First-principles data

Compound	Space group	Method	Formation energy per atom [eV/atom]
Na2SnGeF6	R3m	r²SCAN	-2.59
GaGeTe	R-3m	r²SCAN+rVV10	-0.28
Mg2Cd	No. 63	r²SCAN	-0.08
SmCrSe3	No. 62	r²SCAN	-1.51
Pd2GeTe6	No. 164	r²SCAN	-0.20
KLi4Sb4	No. 71	GGA-PBEsol	-0.42
KNaBaH4	No. 107	rev-vdW-DF2	-0.39
NbMoTe2I2	Imm2	r²SCAN+rVV10	-0.45
TiBeP	No. 129	r²SCAN	-0.69
Ag2IrNbS4	No. 160	r²SCAN	-0.65
Ba2Al2GeSi	No. 25	r²SCAN	-0.52
Co3AuN	No. 221	r²SCAN	0.02